| Crystal | Symmetry | Case | Theory | Result |
|---|---|---|---|---|
| Na2ZnGeS3Te | Cm | on the lattice of Ag2ZnGeS3Te | r2SCAN meta-GGA | lowest ω_opt(Γ) (< 0 if imaginary) 39.80 cm^-1 |
| orthorhombic ordered Ba0.25Ca0.75Se | Cmmm, no. 65 | lattice parameters set to BaCa3S4 values | DSH | calculated smallest direct gap 3.092 eV |